First-principles data

We ran r2SCAN on Al diffusion in bulk Cu (remark: this method missed its lab check) and found that its activation energy including any defect formation is 1.88 eV.